Calculated properties

formula, space group, system, expt., functional, remark, result
rhombohedral chromium(III) telluride, No. 148, ε_biax = -0.5% in the (112̄0) plane, unstrained Cr2Te3 (P-31c): density 7 g/cm³, GGA-PBEsol, -, lattice constant a 6.748 Å; lattice constant c 17.83 Å; density 6.868 g/cm³; mean distance to the nearest neighbour 2.678 Å; shortest distance from Cr to its first shell of neighbours 2.673 Å; longest distance from Cr to its first shell of neighbours 3.042 Å
rhombohedral AgCuNiSn, No. 160, -, -, MACE-MPA-0 (machine-learned potential), without LO-TO splitting, top optical phonon 196 cm-1
tetragonal Nb₂S₅, No. 139, -, -, GGA-PBE, -, volume 34.4 Å³/atom
monoclinic Cd₅ZnSSe₅, No. 6, -, -, GGA-PBE, -, energy of formation -0.62 eV/atom